DFT results

formula & space group & theory & remark & bulk-to-shear modulus ratio & longitudinal sound velocity [km s⁻¹] & S-wave velocity VS [km s⁻¹] & mean sound speed [km s⁻¹] & characteristic Debye temperature Θ [K] & minimum lattice thermal conductivity [W m-1 K-1] \\
\hline
B2Ru5SiW2 & P4/mbm & r2SCAN meta-GGA & metallic, and in good metals electrons carry most of the heat & 1.75 & 6.81 & 3.87 & 4.31 & 558 & 1.5 \\
ordered BaAuAs0.5P0.5 & P-6m2 & r2SCAN+rVV10 & metallic, and in good metals electrons carry most of the heat & 1.72 & 3.72 & 2.13 & 2.36 & 237 & 0.50 \\